DFT results

Task: estimate the r²SCAN, without spin-orbit coupling, averaged at 300 K, over all directions result for monoclinic ScGaO3 (C2/m).
Answer: mean hole mass 3.10 mₑ

Q: What does r²SCAN, averaged at 300 K, over all directions give for c-In2O3?
A: The mean hole mass is 5.52 mₑ.

Q: What does r²SCAN, averaged at 300 K, over all directions give for monoclinic BaReN3 (C2/c)?
A: The mean hole mass is 5.34 mₑ.

Task: estimate the a calculation of effective masses (r²SCAN on HSE06's structure, without spin-orbit coupling) result for monoclinic ScAl7N8 (Cm).
Answer: mean hole mass 2.60 mₑ, hole mass in the lightest direction 1.20 mₑ, hole mass in the heaviest direction 7.29 mₑ, density-of-states mass of the holes 6.56 mₑ, holes' distance to the next band at their edge 0.30 eV and holes' least distance to the next band, among the states near their edge 0.05 eV

Task: estimate the r²SCAN+rVV10, averaged at 300 K result for tetragonal In2SnTe (I-42d).
Answer: mean hole mass 0.47 mₑ

Q: What does a calculation of effective masses (r²SCAN on HSE06's structure, without spin-orbit coupling) give for tetragonal KCaBi (P4/nmm)?
A: The mean hole mass is 2.32 mₑ, the hole mass in the lightest direction is 1.75 mₑ, the hole mass in the heaviest direction is 6.82 mₑ, the density-of-states mass of the holes is 6.51 mₑ, the holes' distance to the next band at their edge is 0.37 eV and the holes' least distance to the next band, among the states near their edge is 0.09 eV.

Task: estimate the r²SCAN+rVV10, averaged at 300 K result for orthorhombic YAlTe3 (Ama2).
Answer: mean hole mass 0.47 mₑ

Task: estimate the r²SCAN+rVV10, averaged at 300 K result for monoclinic YMoN3 (C2/c).
Answer: mean hole mass 1.10 mₑ

Q: What does r²SCAN, without spin-orbit coupling, averaged at 300 K, over all directions give for trigonal K2TeO3 (P-3)?
A: The mean hole mass is 3.24 mₑ.

Q: What does r²SCAN, averaged at 300 K, over all directions give for monoclinic ZrTe2O8 (C2/c)?
A: The mean hole mass is 2.18 mₑ.

Task: estimate the r²SCAN, averaged at 300 K, over all directions result for Sc3In5O12 (Ia-3d).
Answer: mean hole mass 3.71 mₑ

Task: estimate the r²SCAN+rVV10, averaged at 300 K result for hexagonal InAlSe3 (P6_1).
Answer: mean hole mass 1.66 mₑ

Q: What does r²SCAN+rVV10, averaged at 300 K give for tetragonal Cd2TeS (P-4m2)?
A: The mean hole mass is 0.56 mₑ.

Q: What does r²SCAN, averaged at 300 K, over all directions give for RbCaF3 (Pnma)?
A: The mean hole mass is 6.59 mₑ.

Task: estimate the r²SCAN, without spin-orbit coupling, averaged at 300 K, over all directions result for cubic HgIn2O4 (Fd-3m).
Answer: mean hole mass 3.99 mₑ

Task: estimate the r²SCAN+rVV10, without spin-orbit coupling, averaged at 300 K, over all directions result for monoclinic InSb3Se6 (P2_1/m).
Answer: mean hole mass 1.54 mₑ

Q: What does r²SCAN, averaged at 300 K, over all directions give for Ba(OH)I (Pnma)?
A: The mean hole mass is 1.92 mₑ.

Task: estimate the r²SCAN+rVV10, averaged at 300 K result for trigonal ZnZrCl6 (P-31c).
Answer: mean hole mass 5.63 mₑ

Task: estimate the a calculation of effective masses (r²SCAN on HSE06's structure, without spin-orbit coupling) result for trigonal BaMgO2 (P3_121).
Answer: mean hole mass 8.60 mₑ, hole mass in the lightest direction 6.28 mₑ, hole mass in the heaviest direction 10.56 mₑ, density-of-states mass of the holes 13.13 mₑ, holes' distance to the next band at their edge 0.21 eV and holes' least distance to the next band, among the states near their edge 0.00 eV

Task: estimate the r²SCAN, averaged at 300 K, over all directions result for Al4CON2 (I-42m).
Answer: mean hole mass 1.05 mₑ

Q: What does r²SCAN+rVV10, averaged at 300 K give for trigonal Li2ZrCl6 (P-31m)?
A: The mean hole mass is 1.70 mₑ.